First-principles data

compound & symmetry & functional & lattice parameter a [Å] & lattice constant b [Å] & unit-cell parameter c [Å] & theoretical density [g/cc] & average nearest-neighbor distance ⟨dNN⟩ [Å] \\
\hline
GaAlBN3 & Amm2 & rVV10 & 6.455 & 2.908 & 15.75 & 3.358 & 1.639 \\